Computed values

Calculations on F migration by the interstitial mechanism in Ru (space group P63/mmc) (in the slowest direction, within the (001) plane) with r2SCAN + harmonic transition-state theory (remark: not checked against measurements; most of the impurity would be trapped at vacancies, so a measured diffusivity would be lower; reaching this path from the most stable site may cost more) yield a log10 of the diffusion coefficient in m²/s at 100 °C of -19.3, a log10 of the diffusion coefficient in m²/s at 400 °C of -13.5, a log10 of the diffusion coefficient in m²/s at 800 °C of -10.9, an activation energy for diffusion from the Arrhenius slope at 400 °C of 0.96 eV and a base-10 logarithm of the Arrhenius prefactor for diffusion in m²/s at 400 °C of -6.4.

Calculations on interstitial boron diffusion in Al₃Sc (space group #221) with RPBE + harmonic transition-state theory on rescaled r2SCAN geometries and vibrations (remark: not checked against measurements) yield a log10 of the diffusion coefficient in m²/s at 100 °C of -26.8, a log10 of the diffusion coefficient in m²/s at 400 °C of -17.5, a log10 of the diffusion coefficient in m²/s at 800 °C of -13.2, an activation energy for diffusion from the Arrhenius slope at 400 °C of 1.55 eV and a base-10 logarithm of the Arrhenius prefactor for diffusion in m²/s at 400 °C of -5.9.

Calculations on interstitial bromine diffusion in TiSi₂ (space group #70) (fastest-direction component, along [001] indexed with a as the short axis and c as the long axis, host Si pushed off its site and replaced by Br in the equilibrium geometry) with PBEsol + harmonic transition-state theory on rescaled r2SCAN geometries and vibrations (remark: not checked against measurements; the small cell strains the saddle, raising its energy; most of the impurity would be trapped at vacancies, so a measured diffusivity would be lower) yield a log10 of the diffusion coefficient in m²/s at 100 °C of -36.2, a log10 of the diffusion coefficient in m²/s at 400 °C of -23.0, a log10 of the diffusion coefficient in m²/s at 800 °C of -16.9, an activation energy for diffusion from the Arrhenius slope at 400 °C of 2.18 eV and a base-10 logarithm of the Arrhenius prefactor for diffusion in m²/s at 400 °C of -6.7.

With RPBE + harmonic transition-state theory on rescaled r2SCAN geometries and vibrations, we obtain for interstitial fluorine diffusion in Ti (space group #194) (along the slowest axis, only weakly anisotropic) (remark: not checked against measurements) a log10 of the diffusion coefficient in m²/s at 100 °C of -22.6, a log10 of the diffusion coefficient in m²/s at 400 °C of -15.3, a log10 of the diffusion coefficient in m²/s at 800 °C of -11.9, an activation energy for diffusion from the Arrhenius slope at 400 °C of 1.22 eV and a base-10 logarithm of the Arrhenius prefactor for diffusion in m²/s at 400 °C of -6.2.